First-principles data

At the PBE0-D3(BJ)/SMD//B3LYP-D4 level, Sn-O cleavage by aqueous HO₂⁻ (O-O bond preserved) in a Sn(OH)₃-OSn(OH)₃ cluster representing SnO₂ (3 further explicit waters, etchant at 1 mol/L, a path on which the metal first binds the new group) (remark: this method missed its lab check; includes the metal's uptake of water; the metal may hold too few waters; forms with a further bridge, which can be much lower, were left out) shows a Gibbs energy of the product complex relative to the separated reactants (25 °C) of -84.2 kJ/mol.
At the DD-PBE0 on HSE06 geometries level, a pair made of interstitial H and a missing O atom in ordered Hf₀.₅Zr₀.₅O₂ (space group No. 7) (polar orthorhombic phase, Hf and Zr in alternate (001) planes, charge -2, spin 1/2, on the O site with 1 Hf and 2 Zr at a mean 2.11 Å, about C1 symmetry, nucleus: Zr with 1 H at 2.10 Å and 6 O at 2.10 to 2.75 Å, 3.17 Å from the atom with the most spin) (remark: not checked against measurements) shows a quadrupole coupling eQVzz/h of ⁹¹Zr of 27.3 MHz.
According to B3LYP-D4/C-PCM, the intermediate in the aqueous cleavage of the Si-O bond of Si(OH)3-OSiF3 (a cluster model of SiO2) by HF with H3O⁺ (3 further explicit waters, etchant at 1 mol/L, its parts already together, associative path; at this point: adduct) has a Si-O distance (bond to the leaving group) of 1.746 Å, a Si-F distance (new bond) of 1.714 Å and an angle between the new bond and the bond to the leaving group of 177 degrees.
According to r2SCAN-D4/SMD//B3LYP-D4 with no outer waters, the aqueous equilibrium [In(C3H2O4)(H2O)4]⁺ + C3H2O4²⁻ ⇌ [In(C3H2O4)2(H2O)2]⁻ + 2 H2O (ligand, in any protonation state: malonate) (remark: the same calculation in ωB97M-V/SMD missed its lab check; the method's mean absolute error on like measurements is 8.8 log units; a structure keeps a stray imaginary mode) has a log10 of the binding constant at 25 °C of 18.1.
According to HISS, a near-interface N dangling bond back-bonded to three Ga atoms in Al₂O₃/GaN(0001) (1.1 Å into the GaN from interface 2, the N face, (000-1), of GaN against Al2O3, total charge 0, reaction: among the atoms of N• + H2, a step that breaks N-H and forms N-H) (remark: one path at one site in one model; the dangling bond's spin starts on another atom; not checked against measurements) has an energy of the initial state relative to the neutral dangling bond alone and H2 in the gas of 0.25 eV, an energy of the final state relative to the neutral dangling bond alone and H2 in the gas of 0.24 eV and a reaction energy from separated reactants to separated products of -0.31 eV.
At the HSE level, a Cr substitutional on Hf in monoclinic hafnium(IV) oxide (space group No. 14) (charge +2, spin 1, about C1 symmetry, nucleus: Hf with 7 O at 2.03 to 2.24 Å, 3.08 Å from the atom with the most spin) (remark: a lower, rearranged state exists) shows a net spin on the atom (in its Voronoi cell) of 0.005 electrons, a net s spin on the atom (in its PAW sphere) of 0.001 electrons, a net p spin on the atom (in its PAW sphere) of 0.001 electrons and a net d spin on the atom (in its PAW sphere) of 0.003 electrons.
At the LAK on r2SCAN geometries level, an O atom (bonded to 4 In; 2.51 Å from the defect) at interstitial H (charge +1; as a hydroxyl; nearest metals Zn at 2.3 Å, In at 2.6 Å, In at 2.7 Å, In at 2.9 Å and In at 2.9 Å) in a-In–Ga–Zn–O with cation ratio In:Ga:Zn = 2:1:1 (remark: such values missed their lab check; a learned potential made the glass) shows a quadrupole coupling C_Q of ¹⁷O of -3.66 MHz.
According to GGA-PBEsol, the band of the antisymmetric Si-H stretch of SiH3 bonded to N (one mode per cell) at the reacting site after the step N-H* + SiH3(NiPr2) → N-SiH3* + HNiPr2 on β-phase Si₃N₄ (0001) surface with areal densities of 6.0 NH₂/nm² and 6.0 NH/nm² (1.5 nm² cell) (remark: the product may have lower forms) has a mean length of the stretching bonds of 1.506 Å.
According to DFT-LDA, chromium-doped HfO₂ in the polar Pca2_1 phase, Cr on 12.5% of cation sites with compensating V_O on 3.12% of O sites (stress-free, one quasi-random Hf28Cr4O62 cell) (remark: not checked against measurements) has a computed band gap (counting any defect levels) of 0.93 eV.
At the RPBE//rev-vdW-DF2 level, the reaction Al(CH3CH(CH2)CH3)(EtCp)* → Al(CH3CH(CH2)CH3)* + (EtCp)* on Al-terminated RuAl(100) shows an activation barrier from the adsorbed reactant of 0.73 eV.
According to LAK on r2SCAN geometries, a Ga atom (with a share of the trapped electrons; neighbours O at 1.86, 1.89 and 1.91 Å; nearest metal Ga at 2.71 Å; 1.53 Å from the defect) at an O vacancy (charge 0; the missing O was bonded to 1 In, 2 Ga and 1 Zn; nearest metals Ga at 1.5 Å, Ga at 1.7 Å, Zn at 2.2 Å, In at 2.4 Å and Ga at 3.5 Å) in InGaZnO₄ with an amorphous structure (remark: such values missed their lab check; a learned potential made the glass) has a quadrupole coupling C_Q of ⁷¹Ga of -8.8 MHz and a field-gradient asymmetry η of 0.63.
According to transition-state theory on rev-vdW-DF2//r2SCAN+rVV10, the reaction Mo(CO)6 → Mo(CO)5* + CO* at a full inhibitor layer of butanoic acid (bound by nPrCOOH → C4H7O* + O* + ½ H2; 3.9 per nm²), less one molecule per cell, on clean Mo(110) surface (1.54 nm² cell, gas at 10 Pa) (remark: not checked against measurements; a higher saddle may lie on the way; from a constrained structure, not a true saddle; with estimated vibrations) has a Arrhenius activation energy of the reaction from the adsorbed state (250 °C) of 0.12 eV, a log10 of the rate constant of the reaction from the adsorbed state in s⁻¹ (250 °C) of 11.9, a log10 of the reverse rate constant in s⁻¹ (250 °C) of 6.5 and a log10 of the forward rate per site in s⁻¹, ignoring the reverse reaction (250 °C) of 1.7.
At the detailed balance with unit sticking on optB88-vdW//rev-vdW-DF2 level, adsorbed Si₂H₆ on the Mo–Si-terminated t-MoSi₂(110) surface (t = tetragonal) (remark: the same calculation in rev-vdW-DF2 missed its lab check on binding energies; an adsorbate has partly split) shows a log10 of the desorption rate constant in s⁻¹ (200 °C) of -2.9, a log10 of the desorption rate constant in s⁻¹ (300 °C) of 0.6 and a log10 of the desorption rate constant in s⁻¹ (400 °C) of 3.0.
At the optB88-vdW//r2SCAN+rVV10 level, the reaction Ru(EtCp)(dmpd) → Ru(dmpd)* + EtCp* (Ru(EtCp)(dmpd) = (2,4-dimethylpentadienyl)(ethylcyclopentadienyl)ruthenium) at a full inhibitor layer of ethanol (bound by EtOH → C2H5O* + ½ H2; 6.7 per nm²), less one molecule per cell, on clean TiN(100) surface (1.78 nm² cell) (remark: not checked against measurements; a surface atom is drawn up, over an unknown barrier; from a constrained structure, not a true saddle; its electronic state is in doubt) shows a transition-state energy (relative to the separated reactants) of 3.51 eV, an activation barrier (from the adsorbed state) of 4.42 eV and a shift of the transition-state energy by the inhibitor (inhibited less uninhibited surface, each at its best site) of 3.32 eV.
According to ωB97X-D3(BJ), gaseous (CF3CO)2O (name: trifluoroacetic anhydride) has a least positive Hirshfeld charge on one F atom of -0.08 e, a most positive Hirshfeld charge on one F atom of -0.06 e, a least positive Hirshfeld charge on one C atom of 0.22 e, a most positive Hirshfeld charge on one C atom of 0.24 e, a least positive Hirshfeld charge on one O atom of -0.19 e and a most positive Hirshfeld charge on one O atom of -0.10 e.
According to rev-vdW-DF2 on r2SCAN+rVV10 geometries, the reaction Si-C + H2 → Si-H + H-C of one molecule with one Si-C bond in SiOCN (amorphous, 11 at% H, model formula Si₄₀O₄₀N₁₈C₁₀H₁₄) (at one 1.98 Å bond picked for a low transition state, with the attacked Si bonded to 2 O, 1 N and 1 C, and the leaving C to 2 H and 2 Si at angles of 97°, 109° and 140° to the bond) (remark: barely checked against measurements; the glass is a bond-switching model; other bonds change too; probably about 0.2 eV too low, to judge by coupled cluster on molecules) has a transition-state energy (relative to the free gas and the empty glass) of 1.83 eV and an activation barrier (from the molecule's lowest state beside the bond) of 1.95 eV.
According to GGA-PBEsol, perovskite CaHfO3 ((001) film at +2% biaxial strain, space group P21/m) (remark: not checked against measurements) has a lowest zone-center optical phonon (20-atom cell, no LO-TO splitting) of 73 cm-1 and a highest zone-center optical phonon (20-atom cell, no LO-TO splitting) of 774 cm-1.
According to ωB97X-D3(BJ), the transition state of the gas-phase ligand exchange TiBr4 + SiH2Cl2 → TiHBr3 + SiHBrCl2 (singlet path) has a magnitude of the imaginary frequency of 42 cm-1, a Ti-Si distance (additional bond between the two reactants) of 3.07 Å, a Ti-Si Mayer bond order (additional bond between the two reactants) of 0.22 and a total Hirshfeld charge on the first reactant's atoms of 0.07 e.
According to r²SCAN, interstitial Cu at the extrinsic stacking fault on (111) in SiC (space group F-43m) (charge +1) (remark: not checked against measurements) has a segregation energy (on the lowest site in or beside the fault, negative if bound, from the side of the polar fault on which the guest's energy is lower) of 0.143 eV.
According to optB86b-vdW on r2SCAN geometries, interstitial W in Nb2N (space group P-31m) (remark: not checked against measurements; a lower, disordered structure isn't counted; it pushes an atom of N off its site) has a solution energy (against bulk W) of 7.43 eV.
According to r2SCAN with HSE06 band edges, a Br substitutional on O in corundum (aluminum(III) oxide) (remark: a further charge may be stable; the carriers may be the host's own; a charge may not be stable; this method missed its lab check) has a highest stable charge of 3 e.
According to r2SCAN on r2SCAN+rVV10 geometries, V_O at the 180° (010) domain wall in orthorhombic Pca2_1 Hf₀.₅Zr₀.₅O₂ (with the tetragonal pattern kept and the polar layers in register, cations ordered in planes that alternate along c, charge +1, defect at (0.25, 0.75, 0.25) of the non-polar parent's cell, 3-fold O site, one defect per 53 Å² of wall) (remark: not checked against measurements; uncorrected for its images' field, which can attract the wall) has a size of its energy difference between the two domains of 0.039 eV.
At the r²SCAN level, a Zn atom (bonded to 4 O at 1.91 to 2.03 Å) in a-In–Ga–Zn–O with cation ratio In:Ga:Zn = 1:1:2 (defect-free, quenched sample 3) (remark: such values missed their lab check; a learned potential made the glass) shows a quadrupole coupling C_Q of ⁶⁷Zn of 15.2 MHz and a field-gradient asymmetry η of 0.54.
According to ωB97M-V//ωB97X-D3(BJ), the vapor-phase elimination of atomic F from OsF₂ to give OsF (remark: not checked against measurements; includes a large, rough spin-orbit shift) has a bond dissociation energy at 0 K of 5.16 eV.
According to rev-vdW-DF2, the reaction CH3I* → CH3* + I* on N-terminated ε-TaN(10-11) (remark: this method missed its lab check) has an activation barrier from the adsorbed reactant of 0.47 eV and an energy of the transition state relative to the gas-phase reactant of -1.03 eV.
At the HSE06 ΔSCF on r2SCAN geometries level, Al on Ga's site next to a vacancy of Ga in β-Ga2O3 (space group C2/m) (charge -3, on the Ga site with 4 O at 1.84 to 1.87 Å, atom: O with 1 Al at 1.87 Å and 2 Ga at 1.91 Å, 1.8 Å from the defect) (remark: such values missed their lab check) shows a core-level O 1s binding-energy shift (relative to the same site in the perfect crystal) of -1.90 eV and a core-level O 1s binding-energy shift (relative to the mean over O's sites in the perfect crystal) of -2.13 eV.
According to LDA on r2SCAN geometries, slip by 1/6[1̄1̄2] on the (111) plane in titanium(IV) carbide (space group No. 225) (remark: not checked against measurements) has a fault energy after the whole slip (relaxed only along the normal) of 3051 mJ/m².
According to r2SCAN+rVV10, siloxane-bridged α-quartz SiO₂(0001) with 3.5 HCl/nm² adsorbed on the bare surface (1.44 nm² cell) (remark: a rebuilt layer, which a real surface needn't reach; from a provisional projection) has a mean H-O ICOHP (added H bonded to 1 O) of -9.10 eV and a mean H-O bond order ICOBI (added H bonded to 1 O) of 0.78.
At the r2SCAN-D4//ωB97X-D3(BJ) level, the gas-phase ion-pair formation e⁻ + GeH3Et → GeH3⁻ + C2H5⁺ + e⁻ (remark: not checked against measurements) shows a thermochemical threshold energy at 0 K of 9.59 eV.
At the ωB97M-V/SMD//B3LYP-D4 level, the rupture of the Si–N linkage of Si(NH₂)₃–NH₂ (a molecular model of silicon nitride) by H₃PO₄ and H₃O⁺ acting together in water (3 further explicit waters, etchant at 1 mol/L, its parts already together, associative path) (remark: this method missed its lab check; the change with temperature is unreliable; probably overstates the barrier, as another protonated group would leave first; ωB97M-V's Si-N barriers are far below those from measured etch rates) shows a Gibbs energy barrier at 80 °C (largest rise from the reactants or any minimum reached first, even off the path) of 82.3 kJ/mol, a log10 of the Eyring rate per bond in s⁻¹ (80 °C, 1 mol/L of preassociated etchant) of 0.7, a Gibbs energy barrier at 160 °C (largest rise from the reactants or any minimum reached first, even off the path) of 82.4 kJ/mol and a log10 of the Eyring rate per bond in s⁻¹ (160 °C, 1 mol/L of preassociated etchant) of 3.0.
At the PBEsol on r2SCAN geometries level, Cu on W's site in amorphous Ru46W28N26 (mean over sites) (remark: not checked against measurements; a learned potential made the glass; only 2 sites gave a value; sites were chosen for an easy hop of the host's atom) shows a binding energy to a neighbouring W vacancy (positive if they attract) of -0.20 eV.
At the rev-vdW-DF2 level, SiHCl₂* on Co/Si-terminated CoSi₂(110) shows a net Bader charge on the adsorbate of -0.15 e, a work function change on adsorption (one adsorbate per 1.21 nm²) of 0.14 eV and a highest harmonic wavenumber of the adsorbate of 1609 cm-1.